DFT results

According to PBEsol, orthorhombic HfZrV₂Sn₂ (Cmcm, No. 63) has a volume per atom of 18.9 Å³/atom.
At the PBEsol level, trigonal Ca₃Mg₂Cu₂As₄ (P3̄m1, No. 164) shows a volume per atom of 20.8 Å³/atom.
At the MACE-MPA-0 (machine-learned potential) level, KCsAl2Si2 (P4mm) shows a volume per atom of 28.3 Å³/atom.
At the LAK level, Ti2MoAl (Fm-3m) shows a volume per atom of 16.5 Å³/atom.